DFT results

Formula; Space group; System; Method; Remark; ⁹¹Zr isotropic hyperfine coupling constant [MHz]
monoclinic zirconium dioxide; P21/c, No. 14; Fe_Zr, charge 0, spin 2, about C1 symmetry, nucleus: Zr with 7 O at 2.04 to 2.27 Å, 3.15 Å from the atom with the most spin; DD-PBE0 on HSE06 geometries; "hardly checked against measurements for such a metal; the ground state is unsure; the isotropic part is numerically unsure by about 3 MHz; the isotropic part lacks core polarization"; -3.81